{"compound": "aminated monoclinic HfO2(001), with 3.8 bridging NH2 and 3.8 bridging OH per nm²", "system": "surface Hf atom (bonded to 5 O and N, and to N of the adsorbate; 1.1 Å below the adsorbate-free surface's top heavy atom) beside intact adsorbed Hf(NMe2)4, coverage 0.95 per nm²", "method": "r2SCAN ΔSCF on r2SCAN+rVV10 geometries", "remark": "its lab check passed, but had no case like this; the surface is metastable, as it has a lower form; at best metastable, as a reacted form is lower; less sure for a transition metal in a compound", "Hf 4f7/2 XPS shift due to initial-state effects, measured from the substrate's own peak [eV]": -0.04}